First-principles data

rutile CrO2 [P42/mnm] | r2SCAN | net magnetization 0.67 μB/atom; vs observed: saturation moment per atom 0.67 μB (rutile, 0 K)
ZrSn3Te8 (zirconium tin telluride) [R3m] | PBEsol | cell length a 8.000 Å | c 40.26 Å
Ge1 Hf1 O8 Sn2 [Cmm2], neutral hafnium on the tin site (Hf(Sn)) (site 2 of 2), 24-atom cell, from the pure elements | r2SCAN (remark: doubtful: it includes the strain energy of another functional's geometry) | defect formation energy -5.75 eV
W2MoCrC4 (tungsten molybdenum chromium carbide) [Pmm2] | r2SCAN | DOS within ~0.4 eV of E_F 0.225 states/eV per atom
As4 Ge3 [P31c] | PBEsol | cell length a 10.31 Å | c 7.380 Å
MoN (molybdenum nitride) [P6_3/mmc], tungsten on the molybdenum site (W(Mo)) (site 2 of 2), 1 in 16 | PBE (remark: doubtful: it includes the strain energy of another functional's geometry) | ΔE_sub 0.50 eV
TiSi (titanium silicide), (010) film, about 7 Å thick, with Cu for the outermost Si | PBEsol | net magnetization 0.00 μB/atom
orthorhombic tridymite (SiO2) [C222_1], (110)-oriented surface, 13.1 Å film | PBEsol+D3(BJ) | ionization potential (IP) 6.47 eV; vs observed: SiO2 (amorphous): ionisation energy 9.4 eV
intermetallic NiAg3 [P4/mmm], (110)-oriented surface, 4.0 Å film | PBE (remark: doubtful: it includes the strain energy of another functional's geometry) | surface energy γ 1.02 J/m²
As1 I6 P1 [R3] | GW (G₀W₀@PBE) | calculated energy band gap 2.65 eV
HfTiS4 [P-3m1], Sb substituting for Hf, 25% Sb | PBE+D3(BJ) (remark: doubtful: the moment doesn't fit the electron count, so bands are partly filled on this k-mesh) | total spin magnetic moment of the cell 0.555 μ_B | largest on-site spin moment 0.090 μ_B
As1 Ga2 N1 [P3m1], (11-20)-oriented surface, 3.6 Å film | r2SCAN+rVV10 | EA 3.19 eV
BiRuO3 [R3c], Mg substituting for Bi, 1 in 6 | PBE | DOS within ~0.4 eV of E_F 0.690 states/eV per atom
ordered CdSe0.5Te0.5 [P-4m2] | r2SCAN | calculated widest gap in the density of states around E_F 0.958 eV | calculated highest occupied to lowest unoccupied eigenvalue gap 0.958 eV
CuAu-ordered In0.5Al0.5As [P-4m2], neutral indium-site vacancy (V(In)), under -2.4% of biaxial strain in the (001) plane, 32-atom cell | PBEsol | calculated widest gap in the density of states around E_F 0.327 eV | calculated highest occupied to lowest unoccupied eigenvalue gap 0.000 eV
PbO (lead oxide) [P4/nmm], sheet, 1 layer | HSE06@PBE | ionization potential (IP) 5.38 eV
intermetallic CoNiCu2Al6 [P3m1], neutral aluminum-site vacancy (V(Al)) (next to 6 Al, 4 Cu and 1 Ni), 30-atom cell | PBEsol | DOS within ~0.4 eV of E_F 0.327 states/eV per atom
Bi1 I2 S2 Sb1 [Pmn2_1], sheet, 1 layer | PBE+D3(BJ) | enthalpy of formation -0.50 eV atom⁻¹
Pt3NiAl4 [R3] | revPBE (remark: doubtful) | DOS within ~0.4 eV of E_F 0.200 states/eV per atom
Sn3SeS5 [R3], sheet, 2 layers | HSE06 (remark: doubtful) | ionization potential (IP) 7.25 eV
ordered Ga0.5Al0.5N [P3m1], neutral aluminum-site vacancy (V(Al)), 36-atom cell, from the pure elements | LDA (remark: doubtful: it includes the strain energy of another functional's geometry) | defect formation energy 9.55 eV
F1 I1 Pb1, sheet, under +1.5% of biaxial strain in its plane | r2SCAN | EA 4.27 eV
Mo3 Se4 Te2, sheet | PBEsol | enthalpy of formation -0.56 eV atom⁻¹
ordered InTe0.25Se0.25S0.5, neutral tellurium on the sulfur site (Te(S)) (site 1 of 2) in a sheet, 32-atom cell | HSE06@PBE (remark: doubtful) | ionization potential (IP) 6.28 eV